First-principles data

[TASK] As-on-Ga substitution close to the Al₂O₃/In₀.₅Ga₀.₅As(001) interface, In₀.₅Ga₀.₅As cation-terminated, 9.3 Å into the In0.5Ga0.5As from interface 2, the lower cation-terminated (001) face of In0.5Ga0.5As against Al2O3, at a site bonded to 4 As (remark: one site in one model; the same calculation in HSE06 missed its lab check): ε(+2/+1) − E_VBM, In₀.₅Ga₀.₅As = 0.07 eV, ε(+1/0) − E_VBM, In₀.₅Ga₀.₅As = 0.42 eV
[HISS] In_P point defect near the interface of a coherent In₀.₅Ga₀.₅As epilayer on InP(001), 5.2 Å into the InP from interface 1, site bonded to 4 In (remark: one site in one model; one charge is only metastable; not converged with the cell's size; the same calculation in HSE06 missed its lab check): ε(+2/+1) − E_VBM, In₀.₅Ga₀.₅As = -0.23 eV
[r2SCAN meta-GGA] As vacancy near the heterointerface of In₀.₅Al₀.₅As grown pseudomorphically on In₀.₅Ga₀.₅As(001), in the In₀.₅Ga₀.₅As, 3.7 Å away from interface 1, site bonded to 2 gallium and 2 indium atoms (remark: one site in one model; one charge is only metastable; not converged with the cell's size; the same calculation in HSE06 missed its lab check): ε(+1/-1) − E_VBM, In₀.₅Ga₀.₅As = 0.50 eV, ε(0/-1) − E_VBM, In₀.₅Ga₀.₅As = 0.48 eV, ε(-1/-2) − E_VBM, In₀.₅Ga₀.₅As = 0.88 eV